Within r²SCAN, La2Ta2O7F2 (space group C2/m) is found to have a principal component of the electric field gradient at the lanthanum site of 6.71 ×10²¹ V/m², an asymmetry parameter η of the La EFG tensor of 0.26, a modulus of the lanthanum nuclear quadrupole coupling e²Qq/h of 33.4 MHz, a highest pure quadrupole resonance frequency of lanthanum of 7.11 MHz, a principal component of the electric field gradient at the tantalum site of 15.1 ×10²¹ V/m² and an asymmetry parameter η of the Ta EFG tensor of 0.32.